Calculations on RbAsS2 in Cc (+1% biaxial strain in the (010) plane) with GGA-PBEsol yield a lowest zone-centre optic mode frequency (negative when imaginary) of 29.32 1/cm, a direction-averaged optical dielectric constant of 4.320 and an isotropically averaged refractive index n(λ → ∞) of 2.079.
With RS-DDH, we obtain for SrBaNI in P-3m1 a calculated minimum direct energy gap of 2.272 eV.
With r2SCAN meta-GGA, we obtain for AlYSn2 in I4/mmm a volumetric mass density of 6.219 g/cc, a mean NN distance of 3.135 angstrom, a lattice parameter along the a axis of 4.434 angstrom, a c lattice constant of 9.597 angstrom and a ⟨d⟩ from the Al site to its 12 NNs of 3.223 angstrom.
Calculations on Sc3GaN4 in Pmmm with MN15-L yield a calculated minimum direct energy gap of 1.069 eV.
With GGA-PBEsol, we obtain for BaSrS2O8 in R-3 a hole effective mass m_h* harmonically averaged over directions of 2.287 mₑ, a G_H of 22.12 GPa, an E_VRH of 57.55 GPa, an elastic modulus C11 of 81.25 GPa and an elastic modulus C12 of 39.41 GPa.
Calculations on SrCaNCl in R3m with r2SCAN meta-GGA yield a formation energy of -1.7 eV/atom.
With HSE06+BSE, we obtain for AlSb2O4Br in P4/mmm a median photon energy hν for optical transitions of 5.759 eV.
Calculations on Al2BAs3 in I-4m2 (at 2 GPa) with r2SCAN meta-GGA yield a calculated bandgap energy of 1.1 eV.
With HSE06+D3, we obtain for AgBS2 in C2/c (-3% biaxial strain in the (001) plane) a calculated bandgap energy of 2.6 eV.
Calculations on Os4Al3Si in P4/mmm (on the lattice of Fe4Al3Si) with GGA-PBEsol yield an average DOS within approximately ±0.2 eV of the Fermi level of 0.440 states/eV per atom.
Calculations on Mg2Zn3CdS2Se4 in P1 with DD-r2SCANH yield a calculated bandgap energy of 3.5 eV.
With MACE-MPA-0 (machine-learned potential), we obtain for MgSc2C in R-3m (on the lattice of MgSc2O) (remark: without LO-TO splitting) an ω_max(Γ) of 456 1/cm.